r2SCAN meta-GGA run on cubic ZnTe (zinc telluride) (space group F-43m, cubic) finished: nearest-neighbor Te–Zn distance (4 Zn atoms) = 2.65 Å, Te–Zn stretching force constant for the 4 nearest Zn neighbors = 3.4 eV/Å²